First-principles data

| compound | space group | system | theory | remark | result |
|---|---|---|---|---|---|
| Sn₈Ge₄Pb₃Si | Pm | - | PET-OMat-S (machine-learned potential) | - | ΔHf 0.1 eV/atom |
| In₈Al₄P₆SbAs₅ | Cm | - | r2SCAN meta-GGA | - | computed energy band gap 0.4 eV |
| VMoGe4 | Cmme | - | r2SCAN meta-GGA | - | θD from elastic constants 533.1 K |
| Mn₂CoPd₈ | C2/m | - | GGA-PBEsol | doubtful | ΔHf -0.1 eV/atom |
| LaAuAs | P3m1 | neutral C interstitial, 27-atom cell | r2SCAN meta-GGA | - | maximum host-atom displacement Δr_max 0.506 angstrom |
| Ba₅Au₂Bi | Fmmm | Rb-on-Ba substitution (14-fold site), 1 in 20 | GGA-PBEsol | - | substitution energy 0.6 eV |
| TaIrO₄ | C2/m | - | PET-OMat-S+D3(BJ) (machine-learned potential) | - | volume per atom 13 Å³ per atom |
| Sc₂HfRu₃ | P3̄m1 | neutral vacancy on the Ru sublattice (next to 3 Hf and 5 Sc), 36-atom cell, from the pure elements | GGA-PBEsol | - | E_f 1.9 eV |
| Ti₅Pt₅Ge₂Si₃ | Imm2 | neutral antisite Ge on the Si sublattice (site 2 of 2), 30-atom cell, from the pure elements | r2SCAN meta-GGA | - | E_f 0.2 eV |
| CaPt₃PdB | P6/mmm | neutral antisite Pt on the Pd sublattice, 36-atom cell | HSE06 hybrid DFT | - | density of states within about 0.4 eV of the Fermi energy 0.329 states/eV per atom |
| In2Al5P4As3 | R3m | neutral In vacancy (site 2 of 2), 42-atom cell, from the pure elements | PET-OMat-S (machine-learned potential) | - | E_f 2.3 eV |
| Ba₄Ti₃SnS₁₂ | I4mm | - | r2SCAN meta-GGA | - | computed energy band gap 0.2 eV |
| LiAgAl₂Se₄ | I4̄ | Sn-on-Al substitution (site 2 of 2), 1 in 8 | WC | doubtful | total spin moment per cell 0.021 μB; maximum site-projected spin moment 0.003 μB |
| Ca₃Mg₄Y₂ | P3̄m1 | - | r2SCAN meta-GGA | - | volume per atom 31 Å³ per atom |
| Y2Pt3Cu | P63/mmc | Zr substituting for Y, 1 in 12 | HSE06 hybrid DFT | - | substitution energy 0.9 eV |
| Zn₂In₂O₅ | R3m | (112̄0) facet, 3.4 Å film | GGA-PBEsol | - | surface energy σ 0.8 J m-2 |